Computed values

Within r2SCAN+U, the cesium zinc plutonium fluoride Cs$_{2}$Zn$_{3}$PuF$_{12}$ (space group C2/m, no. 12) is found to have a shortest Zn–F bond length of 1.96 Å, a shortest Pu–F bond length of 2.17 Å and a shortest Cs–F bond length of 3.19 Å.
Within r2SCAN, B1 K1 O8 P2 Sr1 (space group Cc, no. 9) is found to have a shortest B–O bond length of 1.44 Å, a shortest P–O bond length of 1.50 Å, a shortest Sr–O bond length of 2.44 Å and a shortest K–O bond length of 2.76 Å.
copper(II) tantalate (space group P$\bar{1}$, no. 2) was studied in r2SCAN+U, where its shortest Ta–O bond length equals 1.80 Å and its shortest Cu–O bond length equals 1.96 Å.
C3 Ge3 Sc2 Ti4 (space group C2/c, no. 15) was studied in r2SCAN, where its shortest Ti–C bond length equals 2.11 Å, its shortest Sc–C bond length equals 2.28 Å and its shortest Ti–Ge bond length equals 2.76 Å.
As1 Be2 H2 Na1 (space group P2$_{1}$/m, no. 11) was studied in r2SCAN, where its shortest Be–H bond length equals 1.49 Å, its shortest Be–As bond length equals 2.26 Å and its shortest Na–H bond length equals 2.48 Å.
Ti5ZnAl4 (space group P4/mmm) was studied in r2SCAN, where its shortest Ti–Zn bond length equals 2.79 Å, its NN Al–Al separation equals 2.81 Å and its NN Ti–Ti separation equals 2.81 Å.
Within r2SCAN, the Sc-Rh-Al compound Sc$_{3}$RhAl$_{2}$ (space group P4/mmm, no. 123) is found to have a shortest Sc–Rh bond length of 2.80 Å and a shortest Sc–Al bond length of 2.92 Å.
Within r2SCAN+rVV10, the potassium yttrium neptunium selenide K$_{4}$Y$_{3}$NpSe$_{8}$ (space group R$\bar{3}$m, no. 166) is found to have a shortest Y–Se bond length of 2.88 Å, a shortest Np–Se bond length of 2.94 Å and a shortest K–Se bond length of 3.24 Å.
Within r2SCAN, LaPdAgAl2 (space group P4/nmm) is found to have a shortest Pd–Al bond length of 2.51 Å, a shortest Ag–Al bond length of 2.63 Å and a shortest La–Ag bond length of 3.37 Å.
MgIn3Ga2 (space group C2/m) was studied in r2SCAN, where its NN Ga–Ga separation equals 2.62 Å, its shortest Mg–Ga bond length equals 2.82 Å, its shortest In–Ga bond length equals 2.86 Å and its shortest Mg–In bond length equals 2.91 Å.
Within r2SCAN+U+rVV10, the potassium sodium chromium bromide K$_{2}$NaCrBr$_{6}$ (space group P2$_{1}$/c, no. 14) is found to have a shortest Cr–Br bond length of 2.52 Å, a shortest Na–Br bond length of 2.87 Å and a shortest K–Br bond length of 3.23 Å.
B2 O6 Pa1 Tl1 (space group C2/c, no. 15) was studied in r2SCAN, where its shortest B–O bond length equals 1.37 Å, its shortest Pa–O bond length equals 2.17 Å and its shortest Tl–O bond length equals 2.75 Å.
NaTcO(PO4) (space group C2/c) was studied in r2SCAN, where its shortest P–O bond length equals 1.54 Å, its shortest Tc–O bond length equals 1.90 Å and its shortest Na–O bond length equals 2.23 Å.
Within r2SCAN+rVV10, Ca3GeBr2 (space group Immm) is found to have a shortest Ca–Ge bond length of 2.88 Å and a shortest Ca–Br bond length of 2.99 Å.
Within r2SCAN+rVV10, Br1 S1 Zr1 (space group Pmmn, no. 59) is found to have a shortest Zr–S bond length of 2.54 Å and a shortest Zr–Br bond length of 2.73 Å.
Within r2SCAN, the gold aluminum sulfide AuAlS$_{2}$ (space group Cc, no. 9) is found to have a shortest Al–S bond length of 2.27 Å and a shortest Au–S bond length of 2.32 Å.
Within r2SCAN, the potassium actinium tungsten oxide KAcW$_{2}$O$_{8}$ (space group C2/m, no. 12) is found to have a shortest W–O bond length of 1.77 Å, a shortest Ac–O bond length of 2.55 Å and a shortest K–O bond length of 2.61 Å.
Within r2SCAN+rVV10, Cm2CBr2 (space group P-3m1) is found to have a minimum Cm–C interatomic distance of 2.60 Å and a minimum Cm–Br interatomic distance of 2.96 Å.
Ag2 Mg1 P2 S6 (space group C2/c, no. 15) was studied in r2SCAN, where its shortest P–S bond length equals 2.04 Å, its shortest Ag–S bond length equals 2.48 Å and its shortest Mg–S bond length equals 2.60 Å.
Within r2SCAN+rVV10, TaHTe2 (space group R3m) is found to have a shortest Ta–H bond length of 2.08 Å, a shortest H–Te bond length of 2.83 Å and a shortest Ta–Te bond length of 2.83 Å.
Cr1 Hg1 I1 O6 (space group P312, no. 149) was studied in r2SCAN, where its shortest I–O bond length equals 1.90 Å, its shortest Cr–O bond length equals 1.97 Å and its shortest Hg–O bond length equals 2.38 Å.
Sc4Rh3Ag (space group P4/mmm) was studied in r2SCAN, where its shortest Sc–Rh bond length equals 2.76 Å and its shortest Sc–Ag bond length equals 2.98 Å.
Within r2SCAN, BaAgZn (space group P63/mmc) is found to have a shortest Ag–Zn bond length of 2.72 Å and a shortest Ba–Ag bond length of 3.53 Å.
Within r2SCAN, the strontium gallium germanide Sr$_{5}$GaGe$_{2}$ (space group I4/mcm, no. 140) is found to have a NN Ge–Ge separation of 2.61 Å, a shortest Sr–Ge bond length of 3.29 Å and a shortest Sr–Ga bond length of 3.53 Å.
Cl4 Cs2 I2 Nb1 (space group I4/mmm, no. 139) was studied in r2SCAN+rVV10, where its shortest Nb–Cl bond length equals 2.42 Å, its shortest Nb–I bond length equals 2.82 Å and its shortest Cs–Cl bond length equals 3.77 Å.
the Mg-Zr-Pd compound MgZr$_{3}$Pd$_{4}$ (space group I4/mmm, no. 139) was studied in r2SCAN, where its shortest Mg–Pd bond length equals 2.79 Å and its shortest Zr–Pd bond length equals 2.79 Å.
Sc2ZrCu4Si4 (space group Immm) was studied in r2SCAN, where its shortest Cu–Si bond length equals 2.35 Å, its shortest Zr–Si bond length equals 2.80 Å and its shortest Sc–Si bond length equals 2.83 Å.
ScCmCl6 (space group C2) was studied in r2SCAN+rVV10, where its shortest Sc–Cl bond length equals 2.49 Å and its minimum Cm–Cl interatomic distance equals 2.70 Å.
H4 Hg1 Se1 (space group P$\bar{1}$, no. 2) was studied in r2SCAN+rVV10, where its NN H–H separation equals 0.74 Å and its shortest Hg–Se bond length equals 2.70 Å.
Within r2SCAN, the Ca-Rh-Au compound Ca$_{4}$RhAu (space group P4/mmm, no. 123) is found to have a shortest Ca–Rh bond length of 2.99 Å and a shortest Ca–Au bond length of 3.09 Å.
Within r2SCAN+U, the lanthanum iron oxide La$_{2}$FeO$_{5}$ (space group Pnma, no. 62) is found to have a shortest Fe–O bond length of 1.80 Å and a shortest La–O bond length of 2.38 Å.
Within r2SCAN, the palladium indium fluoride PdInF$_{6}$ (space group P$\bar{1}$, no. 2) is found to have a shortest Pd–F bond length of 1.96 Å and a shortest In–F bond length of 2.03 Å.